Bi12LaRh4 (space group #204) / r²SCAN+rVV10 / interband imaginary permittivity ε″ at 0.5 eV: 52 / interband imaginary permittivity ε″ at 0.75 eV: 31 / interband imaginary permittivity ε″ at 1 eV: 42 / interband imaginary permittivity ε″ at 1.25 eV: 48 / interband imaginary permittivity ε″ at 1.5 eV: 37 / interband imaginary permittivity ε″ at 2 eV: 33